Simulation summary

r2SCAN+rVV10 predicts that the reaction Cl* + MoF6 → F* + MoF5Cl on chlorinated monoclinic HfO2(-111), with 2.3 terminal Cl and 6.9 bridging Cl per nm² (1.31 nm² cell) (remark: includes the strain of a crowded layer; the saddle covers only part of the step) has a dTS(Mo–Cl) of the bond formed in the reaction of 2.68 angstrom, a dTS(F–Hf) of the bond formed in the reaction of 2.76 angstrom, a dTS(Mo–F) of the bond cleaved in the reaction of 1.92 angstrom, a dTS(Cl–Hf) of the bond cleaved in the reaction of 2.66 angstrom, a TS imaginary frequency (lower bound) of 68 cm⁻¹ and a zero-point energy correction to the transition-state energy relative to the separated reactants of 0.05 eV.